formula, symmetry, system, method, remark, result
NiTl2OsO6, "Fm-3m, no. 225", "neutral vacant oxygen site, supercell of 40 atoms", SOGGA, "not the ground state; doubtful: the moment doesn't fit the electron count, so bands are partly filled on this k-mesh", calculated gap between filled and empty levels 0.000 eV
beta-molybdenum disilicide, "P6222, no. 180", "gold substituting for silicon, on 1 of 18 sublattice sites", DFT (PBEsol), -, calculated gap between filled and empty levels 0.000 eV
Ag2SnSe3, "Cm, no. 8", "vanadium substituting for tin, on 1 of 6 sublattice sites", DFT (PBEsol), "doubtful: the moment doesn't fit the electron count, so bands are partly filled on this k-mesh", calculated gap between filled and empty levels 0.000 eV
titanium monotelluride, "I41md, no. 109", "neutral interstitial carbon, supercell of 36 atoms", MS0, -, calculated gap between filled and empty levels 0.000 eV
HfPtGe, "Pnma, no. 62", "arsenic substituting for germanium, on 1 of 8 sublattice sites", DFT-LDA, -, calculated gap between filled and empty levels 0.000 eV
In5AlN5As, "P3m1, no. 156", "germanium substituting for aluminum, on 1 of 4 sublattice sites", HSE12, -, calculated gap between filled and empty levels 0.000 eV; largest spin moment on one atom 0.176 μB
Ga7P3AsSb3, "Cm, no. 8", "neutral interstitial oxygen, supercell of 42 atoms", DFT (PBEsol), -, calculated gap between filled and empty levels 0.000 eV
Cd5Zn2Se7, Cm, "P substituting for Se (site 1 of 7), 1 in 21", DFT-LDA, -, calculated gap between filled and empty levels 0.000 eV
CdHg5S2Te4, P3m1, "Se substituting for Te (site 3 of 4), 1 in 12", N12-SX, -, calculated gap between filled and empty levels 0.000 eV
MgZn3O4, "Pmc21, no. 26", "phosphorus substituting for oxygen (site 3 of 4), on 1 of 16 sublattice sites", HSE06 hybrid DFT, -, calculated gap between filled and empty levels 0.000 eV
chalcopyrite cadmium germanium arsenide, "I-42d, no. 122", "lithium substituting for germanium, doped with 25% lithium", rev-vdW-DF2, -, calculated gap between filled and empty levels 0.000 eV
TaVO5, "P4/n, no. 85", "tungsten substituting for tantalum, on 1 of 4 sublattice sites", r2SCANh, -, calculated gap between filled and empty levels 0.000 eV
In3Ga4AsSb6, "P1, no. 1", "neutral vacant indium site (site 2 of 3), supercell of 28 atoms", r2SCAN+rVV10, -, calculated gap between filled and empty levels 0.000 eV
Sn3Ge2Si3, Pmm2, "neutral Ge-on-Sn antisite (site 2 of 3), 32-atom cell", HSE06 hybrid DFT, -, calculated gap between filled and empty levels 0.078 eV
In6P5As, "P-4m2, no. 115", "carbon substituting for phosphorus (site 2 of 3), on 1 of 10 sublattice sites", DFT-LDA, -, calculated gap between filled and empty levels 0.000 eV
Ga6Al2N3As5, P1, "P substituting for N (site 2 of 3), 1 in 6", HISS, -, calculated gap between filled and empty levels 0.040 eV
beta-zinc molybdate, -, "manganese substituting for molybdenum, on 1 of 4 sublattice sites", r2SCAN+rVV10, -, calculated gap between filled and empty levels 0.214 eV
RuPSe, "P21/c, no. 14", "tellurium substituting for phosphorus, doped with 12.5% tellurium", r2SCAN meta-GGA, -, calculated gap between filled and empty levels 0.000 eV
Mg2Cd2S3Se, "Cmmm, no. 65", -, DFT-LDA, -, calculated gap between filled and empty levels 0.000 eV
InGa4AlSb6, "P2, no. 3", "neutral vacant gallium site (site 1 of 2), supercell of 24 atoms", GAM, -, calculated gap between filled and empty levels 0.000 eV
Ni3Zn2O8, C2/m, "S substituting for O (next to 3 Ni), 12.5% S", r2SCAN meta-GGA, -, calculated gap between filled and empty levels 0.000 eV
Pb2SnS2Te, "P-3m1, no. 164", -, DFT-LDA, -, calculated gap between filled and empty levels 0.098 eV
LaGaSbBi, "C2221, no. 20", "tellurium substituting for antimony, doped with 10% tellurium", r2SCAN meta-GGA, -, calculated gap between filled and empty levels 0.000 eV
Ruddlesden–Popper NaNdTiO4, "P4/nmm, no. 129", -, HSE06 hybrid DFT, -, calculated gap between filled and empty levels 4.062 eV; largest spin moment on one atom 2.830 μB